{"formula": "CaNiSn2Ge", "sg": "I4mm", "xc": "MACE-MPA-0 (machine-learned potential)", "formation energy [eV per atom]": -0.39}
{"formula": "Ca1 Ga1 N3 Sr2", "sg": "P4/mmm", "xc": "BEEF-vdW", "formation energy [eV per atom]": -0.61}
{"formula": "Cd3Zn4Se7", "sg": "R3m", "xc": "mBEEF", "remark": "doubtful: it includes the strain energy of another functional's geometry", "formation energy [eV per atom]": -0.69}
{"formula": "C2 La2 Pb3 Si1 W4", "sg": "I4mm", "xc": "LAK", "remark": "doubtful: it includes the strain energy of another functional's geometry", "formation energy [eV per atom]": 0.22}
{"formula": "Fe2 Hf3 Ni1", "sg": "P4/mmm", "case": "+3% [100] uniaxial strain", "xc": "r2SCAN", "unit cell dimension c [angstrom]": 9.434, "density ρ [g/cm³]": 12.51, "mean distance to the closest neighbouring atom [angstrom]": 2.723, "shortest Fe–X distance (X in the first shell) [angstrom]": 2.719, "longest Fe–X distance (X = first-shell neighbor) [angstrom]": 2.724, "average lateral strain [%]": -0.828}
{"formula": "Pt6 Ta1 W1", "sg": "P-6m2", "xc": "vdW-DF", "formation energy [eV per atom]": -0.44}
{"formula": "K2 Na1 Nb1 O8", "sg": "I-42m", "xc": "AM05", "min. optical phonon freq. at Γ (imag. as negative) [cm^-1]": 36.11}
{"formula": "In2PN", "sg": "P3m1", "xc": "PBEsol", "formation energy [eV per atom]": 0.05}